DFT results

| formula | symmetry | method | calculated VBM–CBM gap [eV] |
|---|---|---|---|
| VBaF5 | #19 | HSE | 3.7 |
| AuBiAs2 | C2/m | HSE | 0.0 |
| PuPt3K2O12 | #166 | HSE | 0.0 |
| Ni3CrSe2S2 | Cmm2 | r²SCAN | 0.0 |